[r2SCAN] zincblende GeSi, Nb-for-Si substitution (NbSi), ordered alloy, lowest-energy configuration for each charge state (remark: not checked against measurements): lowest principal value of the elastic dipole (positive if it expands the crystal) (charge +1, Fermi level at the valence band top) = -9.1 eV, middle principal value of the elastic dipole (positive if it expands the crystal) (charge +1, Fermi level at the valence band top) = 6.5 eV, highest principal value of the elastic dipole (positive if it expands the crystal) (charge +1, Fermi level at the valence band top) = 6.5 eV
[HSE06] β-Ga2O3 [C2/m], N-for-O substitution neighboring a Zr-for-Ga substitution (NO–ZrGa), lowest-energy configuration for each charge state (remark: not checked against measurements): lowest principal value of the elastic dipole (positive if it expands the crystal) (charge 0) = 11.0 eV, middle principal value of the elastic dipole (positive if it expands the crystal) (charge 0) = 12.0 eV, highest principal value of the elastic dipole (positive if it expands the crystal) (charge 0) = 14.1 eV